{"compound": "Nb₄ZnSi(001) surface", "space_group": "No. 124", "method": "r2SCAN", "work function [eV]": 4.47}
{"compound": "monoclinic Cu₂SiS₃", "system": "silicon-site boron (B_Si)", "method": "a hydrogen-like model (on r2SCAN's band mass)", "remark": "a hydrogen-like estimate", "defect's acceptor level, above the valence-band top [eV]": 0.13, "defect's deepest level, from the nearer band edge [eV]": 0.13}